Simulation summary

HSE06 gives NaLi₂Np₃S₆ (No. 12) a computed smallest valence-to-conduction band separation at the same k-point of 1.15 eV.
r2SCAN+U gives SrZnNiF6 (P-31c) an electron effective mass m* of 2.20 m₀.
r²SCAN predicts that Hg₄OF₆ (No. 186) has a stiffness coefficient c11 of 131 GPa, a stiffness coefficient c12 of 93.9 GPa, a stiffness coefficient c13 of 77.1 GPa, a stiffness coefficient c33 of 123 GPa and a stiffness coefficient c44 of 15.1 GPa.
r2SCAN+rVV10 predicts that ordered Mg₀.₂Cd₀.₈Te (No. 160) has a hydrostatic pressure coefficient of the energy gap of 77.4 meV/GPa, a computed change in band gap per unit volumetric strain of -3.21 eV, a computed hydrostatic deformation potential of the lowest direct gap (dE/d ln V) of -3.21 eV and a bulk modulus under hydrostatic loading of 41.5 GPa.